DFT results

Within r²SCAN ΔSCF on r²SCAN+rVV10 geometries, a surface O atom (bonded to H and Hf, and to In of the adsorbate; 0.1 Å above the adsorbate-free surface's top heavy atom) beside intact adsorbed InCl3 on hydroxylated monoclinic HfO2 (-111) facet with 2.3 terminal OH and 2.3 μ-OH groups per nm² (adsorbed at a surface density of 0.76 × 10¹⁴ per cm²) (remark: its lab check passed, but had no case like this) is found to have a BE(O 1s) relative to E_vac of the surface prior to adsorption (single-line experimental calibration) of 536.70 eV, an O 1s binding energy shift relative to the substrate peak of 1.50 eV, an O 1s CLS in the initial-state approximation, relative to the substrate peak of 0.52 eV and a screening component of the substrate-referenced oxygen 1s binding-energy shift of 0.98 eV.
Within PBEsol ΔSCF on r²SCAN+rVV10 geometries, an O atom (bonded to C and Si; accepting an H bond from N, accepting an H bond from O) of intact adsorbed (3-aminopropyl)triethoxysilane on amorphous Al2O3 with 7.2 OH per nm² (coverage 0.45 per nm²) (remark: its lab check passed, but had no case like this; one small patch, and a learned potential made the glass; the surface is metastable, as it has a lower form) is found to have a BE(O 1s) relative to E_vac of the surface prior to adsorption (single-line experimental calibration) of 537.74 eV and an O 1s binding energy shift relative to the substrate peak of 1.70 eV.